Computed values

* a-InGaZnO (In:Ga:Zn = 5:1:3), O atom (bonded to 2 In and 2 Zn; 2.51 Å from the defect) at an O vacancy with one H 2.4 Å away (charge -1; as H on metal; the missing O was bonded to 2 In, 1 Ga and 1 Zn; the metals nearest to the vacant site are In at 1.5 Å, In at 1.8 Å, Zn at 2.6 Å, Ga at 2.9 Å and Zn at 3.7 Å): r²SCAN (remark: not checked against measurements; a learned potential made the glass; it may ionize in a larger cell; metals trap two of the electrons, and in HSE06 such forms are almost never as stable as charge +1; without the cell's charged background, about 0.2 eV higher per unit of positive charge; with the core hole its sign may differ) initial-state O 1s core-level binding energy shift relative to the O average in the defect-free film 0.24 eV, defect-induced initial-state shift in the O 1s binding energy of the same atom -0.12 eV
* O vacancy in the interfacial region of orthorhombic HfO2(100) on amorphous SiO2, 3.0 Å on the HfO2 (orthorhombic) side of interface 1, site bonded to 4 hafnium atoms: TASK (remark: one site in one model; shallow levels aren't counted) preferred charge state with EF at the top of the valence band of orthorhombic HfO2 2 e, stable charge state (EF at CBM of orthorhombic HfO2) -2 e
* β-gallium oxide, Pt_Ga, defect charge -1, Ga site with CN = 6, host d(Ga–O) = 1.94–2.07 Å: r²SCAN (remark: such values missed their lab check) initial-state O 1s core-level binding energy shift relative to pristine bulk for an atom 2.0 Å from the defect center (3rd highest value among 3 inequivalent site types at that distance) -0.13 eV, initial-state ΔEB(O 1s) w.r.t. perfect crystal (one atom at r = 2.0 Å from defect center, 2nd highest value of 3 site types at this r) -0.01 eV, initial-state O 1s BE shift vs. pristine bulk (one atom at 2.0 Å from the defect center, highest-valued of 3 distinct environments there) 0.14 eV, initial-state shift in O 1s core-electron binding energy (ΔCEBE) from its perfect-crystal value, for a single atom 2.1 Å from the defect center 0.18 eV, initial-state shift in O 1s core-electron binding energy (ΔCEBE) from its perfect-crystal value, for a single atom 2.6 Å from the defect center -1.22 eV, initial-state shift in O 1s core-electron binding energy (ΔCEBE) from its perfect-crystal value, for a single atom 2.7 Å from the defect center -1.46 eV
* second intermediate species formed as HF splits the silicon–oxygen bond of Si(OH)3-OSi(OH)3 (a cluster mimicking SiO2) in aqueous solution, 2 further explicit waters, etchant at 1 mol/L, associative path; at this point: adduct: ωB97M-V/SMD//B3LYP-D4 Si-O Wiberg bond order (bond to the leaving group) 0.33, IAO charge on the central Si atom 1.94 e, net atomic charge of the leaving O from IAO population analysis -0.86 e, Si-F WBO (newly formed bond) 0.54
* single Mn atom adsorbed on clean WC(0001) with W as the outermost layer: r2SCAN+rVV10 (remark: this method missed its lab check on metal adatoms; functionals disagree on its spin) Ead, free-atom reference (negative for exothermic adsorption) -3.061 eV
* BAs (F-43m) with Mg on 3.12% of the B sites (1.1×10²¹ cm⁻³), periodic array of neutral dopants, at the undoped r2SCAN lattice, no spin-orbit coupling: HSE06 on r2SCAN geometries (remark: not checked against measurements) free-hole count per dopant 1, calculated bandgap of the undoped material 1.820 eV
* zinc-blende GaAs (F-43m), Mg on Ga's site next to Si on Ga's site, charge 0, atom: Mg with 4 As at 2.53 to 2.57 Å, part of the defect: HSE06 ΔSCF on r2SCAN geometries (remark: such values missed their lab check, which had only other elements; one k-point can split like atoms by about 0.3 eV; the frozen core may make Mg's shifts 10 to 20% too large) Mg 2p core-level shift with respect to Mg_Ga in the -1 charge state 0.31 eV
* cubic boron arsenide (F-43m), Mn_B, N↑ − N↓ equivalent to 4 μB at q = 0 and 5 μB at q = -1: HISS (remark: this method missed its lab check) acceptor level (-/0) above Ev 0.51 eV, acceptor level (-/0) below Ec 1.63 eV
* β-Si3N4(0001) with 6.0 F and 6.0 NH per nm², etch step (*N)2SiF2 + Cl(g) → (*N)SiClF2 + *N• (Cl• breaking the Si-N back bond, from the Si side; once the site has reacted with 1 HF; the site also has a dative bond to *NH2), 1.50 nm² cell: r2SCAN+rVV10 (remark: the gas has taken charge in one state, which semilocal DFT tends to put too low; without the halogen atom's spin-orbit coupling) ΔZPE of adsorption before reaction 0 eV
* α-cristobalite SiO2(101) slab with a surface concentration of 4.9 F atoms per nm², ligand transfer F* + Al(C2H5)3 → C2H5* + AlF(C2H5)2, which hands C2H5 to a top Si atom (originally bonded to 3 O and 1 F), periodic surface cell, 1.63 nm² in area: ωB97M-V//r2SCAN+rVV10 (remark: not checked against measurements) E_ads before reaction (negative = bound) -0.70 eV, E_rxn, isolated reactants to isolated products -0.87 eV, ΔE_rxn (separated reactants → adsorbed products, before desorption) -1.46 eV, energy change on desorption of the gaseous product 0.59 eV
* hydroxylated (0001) surface of α-Al2O3 at a bridging OH coverage of 15.3 nm⁻², band of the O-H stretch of OH bonded to two Al (2 modes per cell) at the reacting site after the step O-SiMe3* + ZnEt2 → O-ZnEt* + SiMe3Et (earlier: SiMe3(NMe2) binds at O-H and loses NMe2 as HNMe2), computational cell 1.4 nm² in area: r2SCAN+rVV10 (remark: such values missed their lab check in r2SCAN+rVV10; the product may have lower forms) position of the band's lowest-lying mode in the harmonic approximation 3858 cm^-1, harmonic wave number of the uppermost mode in the band 3876 cm^-1, harmonic infrared absorption frequency for surface-normal polarisation 3868 cm^-1, harmonic vibrational frequency (E ∥ surface) 3873 cm^-1
* Cl-terminated Si0.5Ge0.5(100)-(2×1) with one Cl per dimer atom, etch step (*Si)2SiCl2 + H(g) → (*Si)SiHCl2 + *Si• (H• breaking the Si-Si back bond; once the site has reacted with 1 Cl2), at a site with one Si that starts bonded to Cl at 2.04, Cl at 2.06, Si at 2.33 and Si at 2.33 Å, whose 2.33 Å bond breaks, 1.22 nm² cell: r2SCAN+rVV10 (remark: includes the strain of a crowded layer; one random arrangement of the alloy) equilibrium length of the product's new Si-H bond 1.48 Å
* amorphous InGaZnO4 with one O atom replaced by Cl, first shell of the O site before the defect is introduced: Ga at 1.82 Å, Zn at 2.01 Å, In at 2.11 Å: HSE06 (remark: a learned potential made the glass; not checked against measurements; one site in one model) Fermi level, counted upwards from the conduction band minimum, at which the ion takes two electrons and parts into a neutral O vacancy and a distant ion (charge +1) 0.37 eV
* short-circuited Mo(110)/Hf0.5Zr0.5O2(001)/Mo(110) capacitor with a polar Pca2_1 film, 8-cation-plane ordered-alloy film, bcc Mo electrodes strained to the film's in-plane lattice, abrupt monodomain model, P referenced to cubic fluorite, top electrode's interfacial plane replaced by W, polarization directed away from the top interface: RPBE on r2SCAN+rVV10 geometries (remark: not checked against measurements) out-of-plane electric field in the film (negative when opposite to the polarization) 0.5 MV/cm
* bilayer of H-WSTe (S-W-Te from the bottom) sliding from AbA BaB to AbA CbC stacking, atomic planes listed from the bottom, A/B/C for anions and a/b/c for cations: r2SCAN+rVV10 lattice const. (fixed to the 1L value) 3.350 Å
* ZrCpCl3 + AlCl2 → ZrCpCl2 + AlCl3 reaction on Al-terminated ZrAl3(110) in the D0_23 structure, all species adsorbed: rev-vdW-DF2 (remark: this method missed its lab check; no saddle was found on the path) energy barrier of the proposed pathway from the isolated adsorbed reactants 0.09 eV
* zinc-blende AlAs (F-43m), vacancy of Al next to interstitial H, charge -2, C3v symmetry: RPBE at r2SCAN's lattice bond length r(H–As) at the defect centre (64-site cell, one-point Brillouin-zone sampling) 1.527 Å
* a single Pb adatom on bare AlN(10-10): rev-vdW-DF2 (remark: the same calculation in r2SCAN+rVV10 missed its lab check on metal adatoms) Ead, free-atom reference (negative for exothermic adsorption) -2.638 eV
* silicon-I, In_Si-Sn_Si complex, N↑ − N↓ equivalent to 1 μB at q = 0 and 0 μB at q = -1: r²SCAN (remark: the pair isn't bound at some charges; such values missed their lab check) emission linewidth at 0 K for electron capture by the 0 charge state 0.13 eV, PL band width W(0 K) for hole capture by the -1 state 0.07 eV
* dissociation of gaseous VCl3(NiPr2) into VCl3 and NiPr2: PBE0-D3(BJ)//ωB97X-D3(BJ) (remark: not checked against measurements) energy required to break the bond at T = 0 K 2.75 eV
* Pca2_1 HfO2 (001) slab in vacuum (6 cation layers), Ce-doped in the outermost cation plane of the positive polar face, 1 Hf replaced per 1×2 cell of 52 Å², 2 OH⁻ per cell added to that face and 2 H⁺ to the negative face, polar axis c: r2SCAN+rVV10 (remark: not checked against measurements) average change in bond vectors upon doping, cation layer 1 counted from the polarization-positive face 0.17 Å, average change in bond vectors upon doping, cation layer 2 counted from the polarization-positive face 0.09 Å, average change in bond vectors upon doping, cation layer 3 counted from the polarization-positive face 0.03 Å, average change in bond vectors upon doping, cation layer 4 counted from the polarization-positive face 0.01 Å, average change in bond vectors upon doping, cation layer 5 counted from the polarization-positive face 0.00 Å, average change in bond vectors upon doping, cation layer 6 counted from the polarization-positive face 0.00 Å
* gas-phase dissociative ionization e⁻ + SiMe2(NHtBu) → SiMe2⁺ + NHtBu + 2 e⁻: CCSD(T)//ωB97X-D3(BJ) (remark: not checked against measurements) thermochemical threshold at 0 K 11.02 eV
* gaseous SnClI3, name: chlorotriiodotin: binary-encounter-Bethe (BEB) theory on Hartree-Fock orbitals with an ωB97M-V threshold (remark: this method missed its lab check) peak value of the total electron ionisation cross-section Q_ion 21.1 Å²
* clean m-ZrO2(-111), Cl atom (bonded to Ta; Cl-Ta 2.32 Å) of intact adsorbed TaCl5, θ = 0.75 nm⁻²: r2SCAN ΔSCF on r2SCAN+rVV10 geometries (remark: not checked against measurements) Cl 2p3/2 chemical shift referenced to gas-phase TaCl5, mean of 5 Cl bonded to Ta -2.35 eV, initial-state term of the Cl 2p3/2 core-level binding-energy shift relative to Cl with an Ta neighbour in gaseous TaCl5, averaged over 5 such atoms -1.27 eV, core-hole screening (final-state) term of the Cl 2p3/2 shift relative to Cl bonded to Ta in gaseous TaCl5, a 5-atom average -1.08 eV
* AlSb:Be (F-43m, N_Be = 5.4×10²⁰ cm⁻³, 3.12% of Al sites), ordered neutral dopants, r2SCAN+rVV10 lattice parameters of the pristine host, spin-orbit coupling neglected: LAK on r2SCAN geometries (remark: the same calculation in HSE06 missed its lab check) calculated band gap change of the undoped host at the same hole concentration in a jellium background 0.014 eV, optical mass m_opt with the acceptors replaced by host atoms and jellium at the same hole count 0.422 mₑ, unscreened plasma energy of the undoped host at the same hole concentration with a jellium background 1.32 eV
* surface reaction CH3OH_ads → CH2OH_ads + H_ads on Ru(0001) with 5.9 × 10¹⁴ cm⁻² of preadsorbed CH3, slab area 1.02 × 10⁻¹⁴ cm² per cell: r2SCAN+rVV10//rev-vdW-DF2 (remark: the same calculation in rev-vdW-DF2 missed its lab check on clean surfaces' barriers) activation energy from the adsorbed reactant 0.70 eV, reverse barrier referenced to the products adsorbed separately 0.99 eV, TS energy shift, covered minus clean surface, gas-referenced 0.40 eV
* cubic cadmium telluride, P_Cd, under the most favourable growth conditions for the dopant, Δμ_P = 0 eV and Δμ_Cd = -1.03 eV relative to the elemental phases: r2SCAN+rVV10 with HSE06 band edges (remark: not checked against measurements) formation energy E_f of the defect with charge +1 for a Fermi level at the top of the valence band 1.09 eV, formation energy E_f of the defect with charge -1 for a Fermi level at the top of the valence band 3.82 eV, midgap formation energy 1.88 eV
* an O vacancy near the interface of amorphous SiO2 on β-Ga2O3(-201), 3.1 Å into the amorphous SiO2 from interface 2, at a site bonded to 2 Si: TASK (remark: one site in one model; includes a wider rearrangement of the stack; its rebonding leaves an atom further out short of a bond; not converged with the cell's size; the same calculation in HSE06 missed its lab check) E(+2/0) − EV(β-Ga2O3) 3.08 eV
* SiH3CH3* → SiH2CH3* + H* on Ru/Si-terminated RuSi(110) (CsCl-type) with 13.4 O per nm² already adsorbed, slab area 0.97 × 10⁻¹⁴ cm² per cell: r2SCAN+rVV10//rev-vdW-DF2 (remark: the same calculation in rev-vdW-DF2 missed its lab check on clean surfaces' barriers; the layer has a lower arrangement that the search missed; the surface itself rearranges; counts from the reactant's rearranged layer; the top may be too high, as its layer is in a higher form than the reactant's; may include a further rebuilding of the surface; the barrier may be too low, as DFT didn't follow the whole path) ETS − E(gas-phase reactant) 1.02 eV
* anatase titanium dioxide, Co_Ti, charge state -1, S = 2, approximately Cs symmetry: DD-PBE0 on HSE06 geometries total cobalt spin population 3.13 electrons, total oxygen spin population 0.78 electrons, total titanium spin population 0.10 electrons
* calcium and zirconium co-doped AlN, hexagonal BN-like polymorph with planarity enforced, 8.33% and 8.33% of cation sites respectively, in-plane cell vectors of the wurtzite phase's (0001) plane scaled by -3% biaxial strain, one special quasi-random Al40Ca4Zr4N48 cell: GGA-PBEsol (remark: not checked against measurements) relative energy (wurtzite film = 0) 544.3 meV per formula unit
* cleavage of SiH3N(CH3)2* into SiH2N(CH3)2* + H* on a CoSi2(111) slab terminated by Si and pre-covered by 1.8 PF3 per nm², slab area 1.12 × 10⁻¹⁴ cm² per cell: harmonic transition-state theory on RPBE//rev-vdW-DF2 (remark: may be too fast, as any rise to the separated fragments isn't counted; the reactant is unbound in this method, so this means little) log10(kf/s⁻¹) at 200 °C 7.8, log10(kf/s⁻¹) at 300 °C 8.6, log10(kf/s⁻¹) at 400 °C 9.2